We ran HISS on In on Ge's site next to In on Ge's site in diamond-cubic Ge [Fd-3m] (net spin 0 μB at charge 0 and 1 μB at charge -1) (remark: the pair isn't bound at some charges; such values missed their lab check) and found that its FWHM at 0 K of the luminescence from electron capture by a centre of charge 0 is 0.14 eV and its FWHM at 0 K of the luminescence from hole capture by a centre of charge -1 is 0.10 eV.
When an O atom (bonded to 3 Ga at 1.82 to 2.12 Å) in In-Ga-O in the amorphous phase (In:Ga at. ratio 1:5) (defect-free, quenched sample 3) is calculated with HSE06 on r2SCAN geometries (remark: such values missed their lab check; a learned potential made the glass; the sign means little, as η is near 1), the C_Q (e²qQ/h) of ¹⁷O is 5.45 MHz.
We ran r2SCAN on a Zn atom (bonded to 5 O; 3.57 Å from the defect) at an O vacancy holding one H (charge +1; as H on metal; the missing O was bonded to 3 In and 1 Zn; nearest metals Zn at 2.0 Å, In at 2.3 Å, In at 2.4 Å, In at 2.8 Å and In at 2.8 Å) in amorphous In-Ga-Zn oxide (In:Ga:Zn = 5:1:6) (remark: such values missed their lab check; a learned potential made the glass; the sign means little, as η is near 1) and found that its C_Q(⁶⁷Zn) is -17.9 MHz and its quadrupolar asymmetry parameter η_Q is 1.
We ran HSE06 on r2SCAN geometries on an O atom (bonded to 3 In; to 4 In without the defect; 3.27 Å from the defect) at an O vacancy (charge 0; the missing O was bonded to 2 In, 1 Ga and 1 Zn; nearest metals Ga at 1.4 Å, In at 2.0 Å, In at 2.2 Å, Zn at 2.6 Å and Ga at 3.2 Å) in a-In–Ga–Zn–O with cation ratio In:Ga:Zn = 3:1:1 (remark: such values missed their lab check; a learned potential made the glass; it may ionize in a larger cell) and found that its C_Q (e²qQ/h) of ¹⁷O is 4.18 MHz.